DFT results

We ran PET-OMAD-S (machine-learned potential) on a neutral Se interstitial in Ta2W2Se7Te [Pm] (24-atom cell, from the pure elements) (remark: doubtful: it includes the strain energy of another functional's geometry) and found that its formation energy is 2.44 eV.

When ordered W0.25Mo0.75P1.5As0.5 [Cm] is calculated with optB88-vdW, the mean density of states in a window of roughly ±0.4 eV centred on E_F is 0.214 states/eV per atom.